GaCd2AgO4 (100) in I-42m, tetragonal, t_film = 7.7 Å / r²SCAN / surface energy: 1.2 J/m2
AgNiMg2 in Fm-3m, cubic, Cu_Ag defect, 1 out of 8 / optB88-vdW / density of states within about 0.4 eV of the Fermi level: 0.429 states/eV per atom
Hf2Rh in Fd-3m, Zr substituting for Hf (6-fold site), 1 in 16 / HSEsol / density of states within about 0.4 eV of the Fermi level: 0.628 states/eV per atom
Al3FeTi2 in P63/mmc, hexagonal, neutral Fe_Ti defect, periodic cell with 36 atoms / GGA-PBEsol / density of states within about 0.4 eV of the Fermi level: 0.917 states/eV per atom / spin polarisation near the Fermi level: -3.18 % / net spin moment of the cell: 0.850 μB / largest spin moment on one atom: 1.912 μB
Al2GaCr in I4/mmm, tetragonal, Co_Cr defect, 1 out of 8 / HSE / substitution energy: 0.3 eV
WMnSr2O6 in P21/c, monoclinic, neutral V_Sr defect, periodic cell with 40 atoms / HSE (remark: not the ground state) / calculated widest gap near the Fermi level: 0.839 eV / calculated gap between filled and empty levels: 0.000 eV / net spin moment of the cell: 18 μB / largest spin moment on one atom: 4.295 μB
GaCu7Si2 in I4/mmm, tetragonal, Al_Ga defect, 1 out of 5 / PET-OMat-S (machine-learned potential) / substitution energy: -0.3 eV
PtSn3S8 in R-3m, rhombohedral, 2D slab, 1 ML / r2SCAN+D3(BJ) / formation energy: -0.5 eV/atom
Hf4CN3 (10-10) in P-3m1, trigonal, t_film = 10.9 Å / vdW-DF2 / work function: 4.0 eV
Ba4SiCl4 in C2/m, monoclinic / PET-MAD-S 1.6+D3(BJ) (machine-learned potential) / lowest optical phonon at the zone centre (negative if imaginary): 42.01 cm⁻¹
Ni2PdCoFe4 (100) in I4mm, tetragonal, t_film = 3.6 Å / r²SCAN / net magnetic moment: 2.1 μB/atom
CuNiScMg in F-43m, cubic / GGA-PBEsol / density of states within about 0.4 eV of the Fermi level: 0.656 states/eV per atom
InNbO4 (indium niobate) in P2/c, monoclinic, Bi_Nb defect, 1 out of 4 / HSE / calculated widest gap near the Fermi level: 3.670 eV / calculated gap between filled and empty levels: 3.670 eV
ZrTiC2 in R-3m, (11-20) surface, 9.5 Å film / LDA / work function: 3.7 eV
TlAgNa2F6 in R3, rhombohedral, neutral Tl_i defect, periodic cell with 30 atoms / AM05 (remark: doubtful) / net spin moment of the cell: 0.117 μB / largest spin moment on one atom: 0.048 μB
ZrTe2 (zirconium ditelluride) in C2/m, monoclinic / GGA-PBEsol / density of states within about 0.4 eV of the Fermi level: 0.377 states/eV per atom / shear modulus (Hill average): 36.38 GPa / Young's modulus (Hill average): 93.18 GPa / Poisson's ratio (Hill average): 0.281 / longitudinal speed of sound in a polycrystal: 3.997 km/s / transverse speed of sound in a polycrystal: 2.207 km/s